According to r2SCAN with spin-orbit coupling, LaLuSe3 (P21/m) has a Rashba-like share of the spin pattern at the bottom of the conduction band (r2SCAN meta-GGA) of 0.00 % and a valley splitting Δv of the valence band edge at the r²SCAN level of 0.000 meV.

According to r2SCAN with spin-orbit coupling, K3Ca12Bi4Se3Br9 (Pm-3n) has a Rashba-like share of the spin pattern at the bottom of the conduction band (r2SCAN meta-GGA) of 0.00 % and a valley splitting Δv of the valence band edge at the r²SCAN level of 0.000 meV.

At the r2SCAN with spin-orbit coupling level, ZnTcO3F3 (Pmn21) shows a Rashba-like share of the spin pattern at the bottom of the conduction band (r2SCAN meta-GGA) of 99 %, a fraction of the CBM spin texture along a single axis (r2SCAN) of 61 %, a r²SCAN-calculated overall uniaxial share of spin polarisation at the conduction band edge of 52 % and a valley splitting Δv of the valence band edge at the r²SCAN level of 0.000 meV.